Calculated properties

amorphous In-Ga-Zn oxide (In:Ga:Zn = 2:1:1), O atom (bonded to 3 In; 3.40 Å from the defect) at interstitial H (charge -1; as a hydroxyl; nearest metals Ga at 2.5 Å, Ga at 2.6 Å, In at 2.7 Å, In at 2.7 Å and In at 2.8 Å) by r2SCAN meta-GGA (remark: not checked against measurements; a learned potential made the glass; metals trap two of the electrons, and in HSE06 such forms are almost never as stable as charge +1; includes a lasting rearrangement of the glass; without the cell's charged background, about 0.2 eV higher per unit of positive charge; with the core hole its sign may differ) -> initial-state O 1s core-level shift (CLS) from the mean O binding energy in the defect-free film -0.62 eV, initial-state O 1s core-level binding energy shift relative to the same atom in the defect-free structure -0.36 eV
layered hexagonal (held flat) GaN with Mg on 12.5% of the cation sites and Si on 12.5% of the cation sites, stress-free, one quasi-random Ga36Mg6Si6N48 cell by r²SCAN+rVV10 (remark: not checked against measurements) -> relative energy with respect to the wurtzite phase 424.8 meV per formula unit
nitrogen atom replacing selenium in a free-standing GaSe monolayer by rev-vdW-DF2 (remark: a lower bound, as the guest's own compounds aren't counted; not checked against measurements) -> ΔE_f, neutral charge state, Ga-rich, N supplied by N2 gas 1.01 eV, ΔE_f, neutral charge state, Se-rich, N supplied by N2 gas 2.07 eV
FeSi2 in amorphous form, melt-quenched, begun with parallel moments, atoms at rest, two spin channels in parallel by r²SCAN + Kubo-Greenwood on PBEsol geometries (remark: the same calculation in PBEsol missed its lab check on glasses; the cells have too few levels near the Fermi level for a sure extrapolation; spin mixing could raise it; the true value may be far higher, owing to localization; it may even be an insulator; such Si-rich glasses come out far too low; functionals differ widely on it; some moments ended antiparallel, which may not be the lowest order; this functional tends to overestimate metals' moments; a learned potential made the glass) -> residual dc resistivity 1100 uOhm cm
Si-I, substitutional Zn (Zn_{Si}), charge 0, spin 1, about C3v symmetry, nucleus: Si with 3 Si at 2.33 to 2.35 Å and 1 Zn at 2.45 Å, 2.45 Å from the atom with the most spin, mean of 3 alike by r²SCAN on HSE06 geometries (remark: the ground state is unsure; sensitive to the k-mesh) -> integrated spin magnetization in the atom's Voronoi volume 0.199 electrons
Pca2_1 Hf0.5Zr0.5O2:(Y,Gd) with 3.12% Y and 3.12% Gd on the cation sublattice and 1.56% charge-compensating V_O on the O sublattice, σ = 0, single SQS configuration, Hf15Zr15YGdO63 by DFT (PBEsol) (remark: not checked against measurements) -> ⟨ε_∞⟩ 5.25
amorphous-phase InGaZnO4, O atom (bonded to 1 In, 2 Ga and 1 Zn; 4.00 Å from the defect) at interstitial H (charge -1; as a hydroxyl; nearest metals Zn at 2.3 Å, Ga at 2.3 Å, Ga at 2.5 Å, Ga at 2.6 Å and Zn at 2.9 Å) by LAK on r²SCAN geometries (remark: such values missed their lab check; a learned potential made the glass; it may ionize in a larger cell; metals trap two of the electrons, and in HSE06 such forms are almost never as stable as charge +1) -> ¹⁷O quadrupole coupling constant (C_Q) -3.69 MHz
wurtzite ZnO with Mg on 16.7% of the cation sites, (0001) film at -1% biaxial strain, one quasi-random Zn40Mg8O48 cell by r²SCAN+rVV10 (remark: not checked against measurements) -> open-circuit longitudinal sound velocity along the c axis 6.89 km s⁻¹
bare W(110) versus amorphous Si3N4 with 4.3 NH2 and 4.3 NH per nm², initial uptake of tetrakis(ethylmethylamido)hafnium after the inhibitor aniline (100 Pa; a full layer wherever it stays), precursor at 10 Pa by transition-state theory on rev-vdW-DF2//r²SCAN+rVV10 (no better than guessing on published processes) (remark: this method missed its lab check on sticking probabilities; first steps on ideal surfaces, not a film's selectivity; one patch of a glass that a learned potential made; the slab has a lower form; this approach missed its lab check on selectivity; uptake on W(110) is rough) -> decadic logarithm of the uptake rate ratio r(W(110))/r(Si3N4) at 150 °C -2.2, decadic logarithm of the uptake rate ratio r(W(110))/r(Si3N4) at 250 °C -2.2, decadic logarithm of the uptake rate ratio r(W(110))/r(Si3N4) at 350 °C -2.2
an extra Ru atom in amorphous In2O3, mean over cells' lowest sites by PBEsol on r²SCAN geometries (remark: not checked against measurements; a learned potential made the glass; charge or spin leaves the guest in some cells; an electronic state is unsure; a charge between them is left out, as it didn't stay on the guest; inside a band) -> E(4+/0) - E_VBM 0.93 eV
cubic CuBe [Pm-3m], glide on (110) with slip vector 1/2[1-11] by r2SCAN meta-GGA (remark: not checked against measurements) -> unstable stacking energy, atoms relaxed only perpendicular to the fault plane 771 mJ/m², position of the unstable stacking fault as a fraction of the slip vector (normal relaxation only) 0.53, peak restoring shear stress from the GSFE curve, normal-only relaxation 10.36 GPa, generalised stacking fault energy at complete slip, with relaxation restricted to the normal direction 296 mJ/m²
gas-phase reaction e + Ge(SiH3)2 → SiH3⁺ + Ge(SiH3) + 2e by PBE0-D3(BJ)//ωB97X-D3(BJ) (remark: not checked against measurements) -> 0 K thermochemical threshold energy 10.69 eV